{"formula": "NiCl₂ (101̄4)", "case": "reaction Ni* + 2 Cl* + Hacnac(g) → Ni vacancy + NiCl(acnac)(g) + HCl(g) (acnac = 4-iminopent-2-en-2-olate) at a top Ni atom (originally bonded to 5 Cl), periodic surface cell, 1.44 nm² in area", "xc": "ωB97M-V//r²SCAN+rVV10", "remark": "r2SCAN+rVV10 missed its lab check on which materials etch; another spin state is close in energy", "energy of the overall reaction per atom removed [eV]": 3.08}
{"formula": "F/AlN(0001) at θ = 0.75 F per surface Al", "case": "Si atom (in C3H9Si; bonded to 3 C, and to F of the surface) of reacted SiMe3Cl (split into C3H9Si (on F) and Cl (on Al)), coverage 1.00 × 10¹⁴ cm⁻²", "xc": "HSE06 ΔSCF on r²SCAN+rVV10 geometries", "remark": "its lab check passed, but had no case like this; the slab has an unscreened polarization field; the slab's own field lowers the top's lines by roughly 0.55 eV against the substrate's; other products may be lower", "Si 2p3/2 binding energy (referenced to the vacuum level of the adsorbate-free surface, calibrated to one measured line) [eV]": 107.21}
{"formula": "zincblende GaAs", "sg": "F4̄3m, #216", "case": "antisite gallium on the arsenic sublattice complexed with a nitrogen atom occupying an arsenic lattice site, charge -2, Cs symmetry, local vibrational mode: the 3rd highest of 3", "xc": "r²SCAN", "fraction of the mode's kinetic energy localized on the defect's N atom": 0.94, "angle between ⟨111⟩ and the displacement of the defect N atom [degrees]": 12}
{"formula": "MoO₂Br₂ on the Si-terminated (110) surface of Mo₃Si precovered with 14.8 H/nm²", "case": "slab area 1.35 × 10⁻¹⁴ cm² per cell", "xc": "RPBE//rev-vdW-DF2", "remark": "the same calculation in rev-vdW-DF2 missed its lab check on clean surfaces; the layer rearranges into a higher form than its reference, and a lower one may exist", "chemisorption or physisorption energy (negative if bound) [eV]": -0.97}